Computed values

formula	symmetry	theory	remark	result	measured
MnFeGa(11-24) surface	P63/mmc, No. 194	r2SCAN meta-GGA	-	surface energy σ 1.66 J m⁻²	-
Zn2Si2AsP3	C2, No. 5	HSE06 hybrid DFT	-	computed E_gap 1.89 eV	-
MnP-type MoAs	Pnma	r2SCAN meta-GGA	-	calculated density 8.72 g cm⁻³; decomposition energy (negative if stable) 44 meV per atom; cohesive energy (E_coh) 4.52 eV per atom; density of states at the Fermi level 0.51 per eV per atom	-
MgCu6Al6	Immm	r2SCAN meta-GGA	-	calculated density 5.22 g cm⁻³; decomposition energy (negative if stable) 23 meV per atom; cohesive energy (E_coh) 3.81 eV per atom; density of states at the Fermi level 0.28 per eV per atom	-
CaV3O5	Cmcm, No. 63	HSE06 hybrid DFT	-	ΔHf -2.77 eV per atom	-
CaSnSe2	R-3m, No. 166	r2SCAN+rVV10	-	ΔHf -1.33 eV per atom	-
LiFe8O12	P1, No. 1	r2SCAN+U	-	atomic volume 10.5 Å3/atom	-
TmNiSn	Pnma, No. 62	r2SCAN+rVV10	4f moments left out	magnetic moment per atom 0.00 μB per atom	-
MgTiRh	P4/nmm	r2SCAN meta-GGA	-	ΔHf -0.60 eV per atom	-
K2NiF4-type Ba2RuO4	I4/mmm, No. 139	r2SCAN meta-GGA	the magnetic order is undecided	largest atomic magnetic moment 1.14 Bohr magnetons; magnetisation μ0M 0.22 T; absolute DOS spin polarization at EF 92 %; energy by which FM order is favored over the best competing order 2 meV per magnetic atom	-
CePdPtGe2(1 0 0) surface	P4/nmm, No. 129	r2SCAN meta-GGA	-	work function φ 4.11 eV	-
Cs2TlAgF6	Fm-3m, No. 225	HSE06 hybrid DFT	-	computed minimum vertical gap between the valence and conduction bands 2.28 eV	-
alpha-SrCN2	-	the RPA on formation and cohesion (on r2SCAN's orbitals)	-	RPA cohesive energy 5.42 eV per atom; RPA formation energy -0.88 eV per atom	SrCN2 (phase not stated): formation enthalpy = -72.5 kcal/mol (298 K)
SrAl2As2O7(0001) surface	R32, No. 155	r2SCAN meta-GGA	-	surface energy σ 0.80 J m⁻²	-
Ni(NO3)2·2H2O	P21/c, No. 14	r2SCAN+U+rVV10	-	atomic volume 9.1 Å3/atom	-
InGa7O12	P-1, No. 2	r2SCAN meta-GGA	-	B0 174 GPa	-
SrIn2P2	P63/mmc, No. 194	r2SCAN+rVV10	-	magnetic moment per atom 0.00 μB per atom	-
Sr2P2Se6	P21/c, No. 14	HSE06 hybrid DFT	-	computed minimum vertical gap between the valence and conduction bands 3.23 eV; calculated density 4.29 g cm⁻³; decomposition energy (negative if stable) -137 meV per atom	-
MnRh4(1 2 1) surface	I4/m, No. 87	r2SCAN meta-GGA	-	surface energy σ 2.06 J m⁻²	-
CaV3O6	P21/c	r2SCAN+U	-	ΔHf -2.74 eV per atom	-
AlAsO4	I-4	HSE06 hybrid DFT	-	computed E_gap 6.64 eV	-
BaPd3P2	C2/m	r2SCAN meta-GGA	-	ΔHf -0.78 eV per atom	-
Fe5SiB2	I4/mcm, No. 140	r2SCAN meta-GGA	-	ΔHf -0.27 eV per atom	-
Ti4TaC4	C2/m	r2SCAN meta-GGA	-	ΔHf -0.95 eV per atom	-